{"compound": "cubic CaNbO₃", "method": "PBEsol+DMFT", "largest long-lived d-shell local moment in the paramagnetic state [μB]": 0.148, "largest unscreened (instantaneous) d-shell local moment [μB]": 1.489, "quasiparticle mass renormalization": 1.190}
{"compound": "Ga3AlPAs3", "space_group": "Pmm2", "system": "+3% uniaxial strain along [100], other dimensions held", "method": "PBEsol+D3(BJ)", "calculated minimum direct band gap [eV]": 0.869}
{"compound": "monoclinic Cl", "space_group": "P2₁/c", "method": "evGW0@r2SCAN", "calculated bandgap [eV]": 5.10}
{"compound": "rhombohedral Sb₃Te₄", "space_group": "R3̄m", "system": "at 3 GPa", "method": "r2SCAN+D3(BJ)", "volumetric strain [%]": -6.447}
{"compound": "hexagonal LuHI₂", "space_group": "P6₃/mmc", "system": "+1.6% uniaxial strain along [11-20]", "method": "HSE06+BSE", "real part of the complex refractive index at 589 nm with excitonic effects": 2.583}
{"compound": "tetragonal CuCd₂AlTe₄", "space_group": "I4̄2m", "method": "GAM", "elastic tensor component C13 [GPa]": 26.14, "elastic tensor component C33 [GPa]": 47.95, "elastic tensor component C44 [GPa]": 21.76, "ν_VRH": 0.290, "polycrystalline longitudinal sound velocity [km s⁻¹]": 3.274, "transverse elastic wave velocity in the polycrystal [km s⁻¹]": 1.782}
{"compound": "orthorhombic Hf₂PdO", "space_group": "Cmcm", "method": "SevenNet-l3i5 (machine-learned potential)", "frequency of the lowest Γ-point optical mode (negative values denote imaginary frequencies) [cm^-1]": 34.91}
{"compound": "tetragonal UGeO₄", "space_group": "I4₁/amd", "method": "PBEsol+SOC", "net spin moment [μB per atom]": 0.28}
{"compound": "MnPtGa2", "space_group": "P4/mmm", "method": "MS-B86bl", "remark": "not the ground state", "calculated bandgap [eV]": 0.00}
{"compound": "cubic BeHg₃S₄", "space_group": "P4̄3m", "system": "+2.4% biaxial strain in the (001) plane", "method": "r²SCAN", "harmonic mean of the directional hole effective masses [m_e]": 0.890, "E_strained − E_unstrained [meV/atom]": 4.944, "average in-plane stress (σ_xx + σ_yy)/2 (tensile > 0) [GPa]": 1.460}
{"compound": "orthorhombic YInRu₂O₇", "space_group": "Imma", "method": "GGA-PBEsol", "remark": "not the ground state", "density of states within about 0.4 eV of the Fermi energy [states/eV per atom]": 0.652, "electron spin polarization in an energy window around E_F [%]": -26.96, "highest spin magnetic moment among all atomic sites [μB]": 0.779}
{"compound": "tetragonal SrZn₄Ge₃", "space_group": "P4/mmm", "method": "r²SCAN", "formation enthalpy [eV per atom]": -0.24}